Simulation summary

- SnZnTe2, two-dimensional crystal: LAK (remark: doubtful) conduction band minimum below the vacuum level 4.53 eV
- SnGeSe2, two-dimensional crystal: r2SCAN meta-GGA (remark: doubtful: it relaxed to a cell whose proportions differ from the given one's by over 8%) conduction band minimum below the vacuum level 3.68 eV
- GeBiSbSe4, two-dimensional crystal, under an in-plane biaxial strain of -1.2%: DFT (PBEsol) (remark: doubtful) conduction band minimum below the vacuum level 5.42 eV
- ScSbSeTe2, two-dimensional crystal: HSE06 hybrid DFT (remark: doubtful) conduction band minimum below the vacuum level 4.94 eV
- ScInSb2S6, two-dimensional crystal: MS2 (remark: doubtful) conduction band minimum below the vacuum level 4.61 eV
- scandium chloride (ScCl3), two-dimensional crystal, keeping the FeCl3 lattice: LDA+U conduction band minimum below the vacuum level 4.66 eV
- hafnium nitride iodide (HfNI), two-dimensional crystal, under an in-plane biaxial strain of +1%: optB88-vdW conduction band minimum below the vacuum level 4.36 eV
- TlGaSSe, two-dimensional crystal: DFT (PBEsol) (remark: doubtful) conduction band minimum below the vacuum level 5.14 eV
- MnBi2S4, two-dimensional crystal: HSEsol conduction band minimum below the vacuum level 4.52 eV
- BiSbS3, sheet: r2SCAN meta-GGA (remark: doubtful) conduction band minimum below the vacuum level 5.15 eV
- lead(II) iodide (PbI2), two-dimensional crystal: PBE+D3 conduction band minimum below the vacuum level 3.83 eV
- CdZnF4, two-dimensional crystal, uniaxial strain of +2.4% parallel to the shortest primitive vector: HSE06@PBE conduction band minimum below the vacuum level 4.32 eV
- Sb2SeTe2, two-dimensional crystal, uniaxial strain of -1.5% parallel to the shortest primitive vector: r2SCAN+D3(BJ) (remark: doubtful) conduction band minimum below the vacuum level 4.11 eV
- WSSe, sheet, +3% biaxial strain in its plane: rSCAN (remark: doubtful) conduction band minimum below the vacuum level 4.06 eV
- AsSbSe2Te, two-dimensional crystal: r2SCAN meta-GGA (remark: doubtful) conduction band minimum below the vacuum level 4.81 eV
- Sn2SSe3, two-dimensional crystal: PBE0@PBE conduction band minimum below the vacuum level 4.84 eV
- TiCrCl6, sheet: r2SCAN meta-GGA conduction band minimum below the vacuum level 5.24 eV
- tungsten disulfide (WS2), two-dimensional crystal, under an in-plane biaxial strain of +1.2%: DFT (PBEsol) conduction band minimum below the vacuum level 4.01 eV
- PbSn3O4, two-dimensional crystal: PW91 (remark: doubtful) conduction band minimum below the vacuum level 2.08 eV
- SrBrI, two-dimensional crystal: DFT (PBE) (remark: doubtful) conduction band minimum below the vacuum level 2.25 eV
- GST124 (GeSb2Te4), two-dimensional crystal, under an in-plane biaxial strain of -1%: HSE06 hybrid DFT (remark: doubtful) conduction band minimum below the vacuum level 4.03 eV
- Y3SbTe6, two-dimensional crystal: DFT (PBEsol) (remark: doubtful) conduction band minimum below the vacuum level 4.87 eV
- hafnium disulfide (HfS2), two-dimensional crystal: LAK conduction band minimum below the vacuum level 4.91 eV
- MoW3Se6Te2, sheet, -1% uniaxial strain in its plane, at right angles to a shortest lattice vector: HSE06@PBE (remark: doubtful) conduction band minimum below the vacuum level 3.07 eV